Calculated properties

Within r2SCAN, Bi14WO24 (I4/m) is found to have a Bi 6s orbital occupancy per atom of 1.7, a barycentre of the filled part of the Bi 6s band referenced to the Fermi energy of -8.06 eV, a Bi 6p orbital occupancy per atom of 1.4, a barycentre of the filled part of the Bi 6p band referenced to the Fermi energy of -3.40 eV, a W 5d orbital occupancy per atom of 3.4 and a barycentre of the filled part of the W 5d band referenced to the Fermi energy of -3.62 eV.